First-principles data

Crystal	Space group	System	Method	Remark	Result
monoclinic ZrSeTe	#11	2D form, 1 layer	optB86b-vdW	-	D(E) averaged from about 0.2 eV below to about 0.2 eV above EF 0.182 states/eV per atom
orthorhombic Ti₃Co	#44	(100) surface, 5.7 Å film	r2SCAN meta-GGA	-	D(E) averaged from about 0.2 eV below to about 0.2 eV above EF 1.170 states/eV per atom
monoclinic Co₅Ni₂	#12	-	r2SCAN+rVV10	-	D(E) averaged from about 0.2 eV below to about 0.2 eV above EF 0.825 states/eV per atom; spin polarisation near the Fermi level -66.63 %; largest on-site spin moment 1.958 μB
face-centered cubic gold	-	-	rev-vdW-DF2	-	D(E) averaged from about 0.2 eV below to about 0.2 eV above EF 0.282 states/eV per atom; mean Fermi velocity ⟨vF⟩ 13.49 10⁵ m/s
hexagonal CaMgIn	#189	(101̄0) surface, 20.7 Å film	SG4	doubtful	D(E) averaged from about 0.2 eV below to about 0.2 eV above EF 0.605 states/eV per atom
tetragonal Sc₅PdNi₄	#123	(110) surface, 6.7 Å film	r2SCAN meta-GGA	doubtful	D(E) averaged from about 0.2 eV below to about 0.2 eV above EF 0.700 states/eV per atom
AlB2-type BaGa₂	#191	(112̄0) surface, 8.7 Å film	HSE06 hybrid DFT	doubtful	D(E) averaged from about 0.2 eV below to about 0.2 eV above EF 0.484 states/eV per atom
rhombohedral CaYTeSe	#160	(112̄0) surface, 8.4 Å film	WC	-	D(E) averaged from about 0.2 eV below to about 0.2 eV above EF 0.606 states/eV per atom
cubic Sc₆In₂N	#225	-	DFT-LDA	-	D(E) averaged from about 0.2 eV below to about 0.2 eV above EF 0.911 states/eV per atom
Mg4Pd3Au	R-3m	(11-20) surface, 9.0 Å film	GGA-PBEsol	-	D(E) averaged from about 0.2 eV below to about 0.2 eV above EF 0.367 states/eV per atom
rhombohedral Hf₃TiTe₈	#166	2D form, 2 layers	rev-vdW-DF2	doubtful	D(E) averaged from about 0.2 eV below to about 0.2 eV above EF 0.253 states/eV per atom
monoclinic V₂Mo₅	#12	(100) surface, 9.6 Å film	vdW-DF3-opt1	-	D(E) averaged from about 0.2 eV below to about 0.2 eV above EF 0.931 states/eV per atom